Calculated properties

SnSi3 in P-4m2 / HSE06@PBE / computed direct gap Eg,dir: 0.998 eV
InScN2 in P-4m2, +1% biaxial strain parallel to (001) / optB88-vdW / computed direct gap Eg,dir: 1.988 eV
GaYN2 in P3m1, -2.25% biaxial strain parallel to (11-20) / DFT (LDA) / computed direct gap Eg,dir: 1.111 eV
InB3N4 in P-43m, +1.5% (001) biaxial strain, out-of-plane dimension fixed / GFN1-xTB (tight binding) / computed direct gap Eg,dir: 3.564 eV